Calculated properties

DFT-PBEsol run on Fe3Ni (Fm-3m) finished: D(E) averaged from about 0.4 eV below to about 0.4 eV above E_F = 1.143 states/eV per atom, spin polarization near the Fermi level = -51.21 %, maximum atom-resolved spin moment = 2.627 μ_B, magnetocrystalline anisotropy energy (MAE, easy axis positive) = 0.000 meV/atom, magneto-crystalline anisotropy energy (MAE) per volume (positive values favour an easy axis) = 0.000 MJ/m³, orbital contribution to the magnetic moment of the most magnetic element = 0.046 μ_B
DFT (r2SCAN) run on AlAu (P6̄m2, #187), In_Al, x_In = 3.7% finished: a-axis lattice constant = 3.932 angstrom, c = 2.802 angstrom, mean distance between the dopant and its 8 nearest neighbours = 2.815 angstrom, atomic volume change ΔΩ/Ω_0 = 0.759 %